elemental bismuth-IV in Cmce, No. 64, under uniaxial strain of -1% in the [010] direction | HSE06 hybrid DFT | density of states within about 0.2 eV of the Fermi level: 0.472 states/eV per atom | energy relative to the unstrained cell: 0.460 meV/atom | uniaxial stress, positive in tension: -0.397 GPa
Ti2WGe2 in P4/mbm, No. 127 | LDA (VWN) | density of states within about 0.2 eV of the Fermi level: 0.393 states/eV per atom
Sc4TaCd5 in P4/mmm | r2SCAN meta-GGA | density of states within about 0.2 eV of the Fermi level: 0.796 states/eV per atom | shear modulus (Hill average): 31.26 GPa | Young's modulus (Hill average): 83.24 GPa | elastic constant C11: 91.08 GPa | elastic constant C12: 73.05 GPa | elastic constant C13: 79.53 GPa
Zn2GeAs3 in Cm, No. 8 | r2SCAN meta-GGA | density of states within about 0.2 eV of the Fermi level: 0.347 states/eV per atom
Nb3Co2Cu in P4/mmm, No. 123 | HSE06 hybrid DFT | density of states within about 0.2 eV of the Fermi level: 0.646 states/eV per atom
Zr5Sn2C3 in R-3m | optB86b-vdW | density of states within about 0.2 eV of the Fermi level: 0.293 states/eV per atom
V6CrRu in Cmmm, No. 65, at a pressure of 10 GPa | DFT (PBEsol) | density of states within about 0.2 eV of the Fermi level: 0.982 states/eV per atom
CaBiSeS in R3m, No. 160 | r2SCAN meta-GGA | density of states within about 0.2 eV of the Fermi level: 0.577 states/eV per atom | mean Fermi velocity: 3.942 10⁵ m/s
YPd2Mg3 in P6/mmm, No. 191, constrained to the YNi2Mg3 lattice | r²SCAN-L | density of states within about 0.2 eV of the Fermi level: 0.568 states/eV per atom
Cu2Ni in P-3m1, No. 164 | HSE06 hybrid DFT | density of states within about 0.2 eV of the Fermi level: 0.394 states/eV per atom | mean Fermi velocity: 7.063 10⁵ m/s
simple cubic barium bismuth oxide | r2SCAN meta-GGA | density of states within about 0.2 eV of the Fermi level: 0.152 states/eV per atom | shear modulus (Hill average): 64.84 GPa | Young's modulus (Hill average): 165.3 GPa | elastic constant C11: 235.2 GPa | elastic constant C12: 65.59 GPa | elastic constant C44: 54.13 GPa
Ti3SbO2 in P-3m1, at 3 GPa | HISS | density of states within about 0.2 eV of the Fermi level: 0.487 states/eV per atom
ZrNiGa in P63/mmc, No. 194 | HSE06 hybrid DFT | density of states within about 0.2 eV of the Fermi level: 0.682 states/eV per atom | shear modulus (Hill average): 53.32 GPa | Young's modulus (Hill average): 142.2 GPa | elastic constant C11: 231.7 GPa | elastic constant C12: 137.4 GPa | elastic constant C13: 107.8 GPa
Ca2AuCu4As3 in P-4m2, -1.2% biaxial strain in the (001) plane | r2SCAN meta-GGA | density of states within about 0.2 eV of the Fermi level: 0.280 states/eV per atom | mean in-plane stress, positive in tension: -1.266 GPa
MnCo2Pb in Fm-3m, No. 225, under uniaxial strain of +0.75% in the [001] direction | r2SCAN meta-GGA | density of states within about 0.2 eV of the Fermi level: 0.664 states/eV per atom | mean Fermi velocity: 3.892 10⁵ m/s | spin polarisation near the Fermi level: -26.78 % | largest spin moment on one atom: 3.595 μB | energy relative to the unstrained cell: 0.291 meV/atom | uniaxial stress, positive in tension: 0.874 GPa
half-Heusler MgCuSb, +3% biaxial strain parallel to (001), zero out-of-plane strain | LAK | density of states within about 0.2 eV of the Fermi level: 0.138 states/eV per atom | energy relative to the unstrained cell: 14.57 meV/atom | mean in-plane stress, positive in tension: 3.843 GPa
Ru4CuGa5 in P4/mmm, No. 123 | TM | density of states within about 0.2 eV of the Fermi level: 0.612 states/eV per atom
CoIr3 in Pm-3m, No. 221 | r²SCAN+rVV10 | density of states within about 0.2 eV of the Fermi level: 1.359 states/eV per atom | mean Fermi velocity: 4.157 10⁵ m/s
Ti2Ag in I4/mmm, No. 139, under uniaxial strain of +0.75% in the [100] direction | DFT (PBEsol) | density of states within about 0.2 eV of the Fermi level: 0.691 states/eV per atom | mean Fermi velocity: 3.299 10⁵ m/s | energy relative to the unstrained cell: 0.070 meV/atom | uniaxial stress, positive in tension: 0.680 GPa
Co5Al in P-62m, No. 189, +2% biaxial strain parallel to (0001) | MS-PBEl | density of states within about 0.2 eV of the Fermi level: 0.784 states/eV per atom | spin polarisation near the Fermi level: -55.71 % | largest spin moment on one atom: 1.677 μB
CrFeH in Pmma, No. 51, -0.75% biaxial strain parallel to (100) | optB88-vdW | density of states within about 0.2 eV of the Fermi level: 0.807 states/eV per atom | energy relative to the unstrained cell: 1.612 meV/atom | mean in-plane stress, positive in tension: -4.304 GPa
Ag4Mg5Tl in P4/mmm, No. 123 | r2SCAN meta-GGA | density of states within about 0.2 eV of the Fermi level: 0.274 states/eV per atom
LiOsI6 in R-3m, No. 166, at a pressure of 1 GPa | MGGAC | density of states within about 0.2 eV of the Fermi level: 0.468 states/eV per atom | spin polarisation near the Fermi level: -87.34 % | largest spin moment on one atom: 1.828 μB
V4Mn in I4/m | DFT-LDA | density of states within about 0.2 eV of the Fermi level: 1.097 states/eV per atom
CsLiLaRuO6 in F-43m, No. 216 | revTPSS | density of states within about 0.2 eV of the Fermi level: 0.518 states/eV per atom
Sc3Cu2Zn in P4/mmm, No. 123 | DFT-LDA | density of states within about 0.2 eV of the Fermi level: 0.778 states/eV per atom
SrAlO3 in Pm-3m, No. 221, constrained to the SrFeO3 lattice | SCAN | density of states within about 0.2 eV of the Fermi level: 0.744 states/eV per atom
Ru7RhNi2 in P3m1, No. 156 | r2SCAN meta-GGA | density of states within about 0.2 eV of the Fermi level: 0.944 states/eV per atom
Pu4BiPb3 in Pm-3m, No. 221 | rVV10 (remark: not the ground state) | density of states within about 0.2 eV of the Fermi level: 3.905 states/eV per atom | spin polarisation near the Fermi level: 67.47 % | elastic constant C11: 117.4 GPa | elastic constant C12: 5.89 GPa | elastic constant C44: -5.07 GPa | largest spin moment on one atom: 5.110 μB
YPdAl5 in P4/mmm, No. 123, under uniaxial strain of +1% in the [100] direction | v2-sregTM | density of states within about 0.2 eV of the Fermi level: 0.311 states/eV per atom
Hf2CoSi2 in C2/m, No. 12 | DFT (PBEsol) | density of states within about 0.2 eV of the Fermi level: 0.630 states/eV per atom
RuZrWN2 in R3m, No. 160 | DFT (PBEsol) | density of states within about 0.2 eV of the Fermi level: 0.459 states/eV per atom